| Formula | System | Theory | Remark | Base-10 logarithm of the WC(0001)-to-HfO2 uptake rate ratio at 150 °C | Base-10 logarithm of the WC(0001)-to-HfO2 uptake rate ratio at 250 °C | Base-10 logarithm of the WC(0001)-to-HfO2 uptake rate ratio at 350 °C |
|---|---|---|---|---|---|---|
| bare WC(0001), ending in W versus amorphous HfO2 with 6.7 OH per nm² | initial uptake of tetrakis(dimethylamido)hafnium with no inhibitor, precursor partial pressure 10 Pa | transition-state theory on rev-vdW-DF2//r2SCAN+rVV10 (no better than guessing on published processes) | this method missed its lab check on sticking probabilities; first steps on ideal surfaces, not a film's selectivity; one patch of a glass that a learned potential made; this approach missed its lab check on selectivity; uptake on WC(0001) may be too high | 0.0 | 0.0 | 0.2 |